Computed values

Formula  Space group  Theory  Result
Ti2Nb3Pd  P-1  DFT (r2SCAN)  principal EFG component Vzz at the Pd site 2.31 ×10²¹ V/m²; asymmetry parameter of the electric field gradient at Pd 0.71; Pd quadrupolar coupling magnitude 36.8 MHz; max. NQR freq. (Pd) 10.2 MHz
CsAgZrS3  P21/m  r2SCAN+rVV10  principal EFG component Vzz at the Zr site -5.15 ×10²¹ V/m²; asymmetry parameter of the electric field gradient at Zr 0.68; Zr quadrupolar coupling magnitude 21.9 MHz; max. NQR freq. (Zr) 6.11 MHz
PbMgSnBr6  P42nm  r2SCAN+rVV10  principal EFG component Vzz at the Sn site -2.25 ×10²¹ V/m²; asymmetry parameter of the electric field gradient at Sn 0.53
YTiGe4  Amm2  DFT (r2SCAN)  principal EFG component Vzz at the Y site 2.26 ×10²¹ V/m²; asymmetry parameter of the electric field gradient at Y 0.47; principal EFG component Vzz at the Ti site -1.49 ×10²¹ V/m²; asymmetry parameter of the electric field gradient at Ti 0.84; Ti quadrupolar coupling magnitude 8.88 MHz; max. NQR freq. (Ti) 1.76 MHz